Computed values

uncovered (110) face of tantalum, surface Ta atom (bonded to H and 10 Ta; level with the adsorbate-free surface's top heavy atom; one of 2 alike) beside the adsorbed product of the step N2H4 → NHNH2* + H* (N2H4 dissociates at a bond to H), coverage 0.81 per nm² by r2SCAN+rVV10 (remark: the product may have lower forms) => Ta–H bond length 2.08 angstrom, minimum Ta–Ta bond length 2.79 angstrom, Ta-Ta bond length (max) 3.29 angstrom